DFT results

Calculations on rhombohedral CaIn2SnO6 (R3) with r2SCAN+SOC yield a r2SCAN gap with the coupling of 2.40 eV.
Calculations on triclinic C15H21N2P (P-1) with r2SCAN+SOC yield a r2SCAN gap with the coupling of 3.61 eV.